Computed values

Fe8Co2Si (101) (C2/m, No. 12) / r²SCAN / specific surface energy: 2.55 J/m²
CaV2O6 (Pbcn), (110) surface / r²SCAN / specific surface energy: 0.71 J/m²